GaKSi (P6̄m2) by GAM => ΔH_f 0.00 eV atom⁻¹
AuSbSr₂ (P4/mmm) by GGA-PBEsol => ΔH_f -0.83 eV atom⁻¹
KLiTe (P4/nmm) by GGA-PBEsol => ΔH_f -1.07 eV atom⁻¹
KLaPbSeTe₂ (Cmcm) by r²SCAN => ΔH_f -1.25 eV atom⁻¹
Ag₄Ba₃SrTe₆ (Cm) by PET-OMAD-S (machine-learned potential) => ΔH_f -1.01 eV atom⁻¹
Al₃Ga₂O₈ (C2/m) by MACE-MPA-0 (machine-learned potential) => ΔH_f -2.54 eV atom⁻¹
LaSF (P4/nmm) by PBEsol+D3(BJ) => ΔH_f -3.26 eV atom⁻¹
I₅K₂Li₃ (C2/m) by MACE-MPA-0+D3(BJ) (machine-learned potential) => ΔH_f -1.59 eV atom⁻¹
Al₂IrRh (Fm3̄m) by r²SCAN => ΔH_f -1.13 eV atom⁻¹
Ga₂HfTi (P4/mmm) by r²SCAN+rVV10 => ΔH_f -0.50 eV atom⁻¹
Ba₃NP (P6₃/mmc) by r²SCAN+SOC => ΔH_f -0.93 eV atom⁻¹
Ni₂Si₂Ta (I4/mmm) by TPSS (remark: doubtful: it includes the strain energy of another functional's geometry) => ΔH_f -0.54 eV atom⁻¹
Ge₅STe₄ (R3m) by HSE => ΔH_f -0.01 eV atom⁻¹
BeZn2CdTe4 (P-42m) by HSE => ΔH_f -0.54 eV atom⁻¹
Ru2AgNi (P4mm) by HSE (remark: doubtful: it includes the strain energy of another functional's geometry) => ΔH_f 0.37 eV atom⁻¹
GeO (Pca21) by DFT-LDA => ΔH_f -1.40 eV atom⁻¹ [lab value: GeO (phase not stated): formation enthalpy = -261.9 kJ/mol (298.15 K, brown form)]